Simulation summary

crystal, space group, system, functional, result
AlLaLi2, Fm-3m, -, optB88-vdW, density of states within about 0.4 eV of the Fermi level 0.425 states/eV per atom
C4HfNb2V, R3m, "(11-20) face, 7.9-Å-thick slab", r2SCAN, density of states within about 0.2 eV of the Fermi level 0.385 states/eV per atom
BaSrAg4O4, I-4m2, -, PBE, mean electron effective mass 0.65 m_e
BiCdClO2, P2_1/m, -, HSE06@PBE, theoretical band gap 3.99 eV
orthorhombic Ag3Sn, -, "(100) face, 7.3-Å-thick slab", RPBE, work function 4.23 eV
Si2TeS3, C2, -, PBE, formation energy -0.46 eV/atom
Co2NiPt3, C2/m, -, PBEsol, net magnetic moment 0.87 μB/atom
MgSi2, R-3m, -, r2SCAN, volume 19.1 Å³/atom